First-principles data

Zn4Se3S [P-43m] by hybrid DFT (HSE06) → calculated direct band gap 2.64 eV